{"compound": "Al2MnZrScSi", "space_group": "No. 36", "method": "r²SCAN", "bulk modulus [GPa]": 109}
{"compound": "NdTe2", "space_group": "P4/nmm", "method": "r2SCAN+rVV10", "mass density [g/cm3]": 7.22, "energy relative to competing phases [meV per atom]": 12, "D(E_F) [per eV per atom]": 0.18}
{"compound": "AcGe3", "space_group": "P63/mmc", "method": "r²SCAN", "bulk modulus [GPa]": 66}
{"compound": "Cd5I8", "space_group": "No. 10", "method": "HSE", "theoretical direct gap E_g^dir [eV]": 2.83}
{"compound": "Cs2Zn25Te26", "space_group": "P-4m2", "method": "r2SCAN+rVV10", "bulk modulus [GPa]": 46}
{"compound": "NiLa2GeO6", "space_group": "No. 14", "method": "r2SCAN+U", "largest atomic magnetic moment [μ_B]": 1.70, "volume magnetization μ_0M [T]": 0.00, "energy of the lowest non-ferromagnetic order relative to the ferromagnetic state [meV per magnetic atom]": -9}
{"compound": "Hf2In3B2", "space_group": "P-6m2", "method": "r²SCAN", "heat of formation [eV per atom]": -0.48}
{"compound": "V16SnS24", "space_group": "No. 2", "method": "r²SCAN", "heat of formation [eV per atom]": -1.21}
{"compound": "L12 Rh3Ti", "system": "(111)-oriented surface", "method": "RPBE", "E_ads(N) from RPBE [eV]": -0.43, "E_ads(O) from RPBE [eV]": -0.41, "difference in energy of adsorption (N minus O) at the GGA-RPBE level [eV]": -0.02}
{"compound": "YSiBO5", "space_group": "No. 14", "method": "HSE", "theoretical energy gap [eV]": 7.22}
{"compound": "NiCo3Mn2Ta2Sb4", "space_group": "No. 5", "method": "r²SCAN", "volume [Å3/atom]": 17.2}
{"compound": "Li2CaMgAl2N4", "space_group": "P-1", "system": "(22-1) surface", "method": "r²SCAN", "surface energy per unit area [J/m2]": 1.46}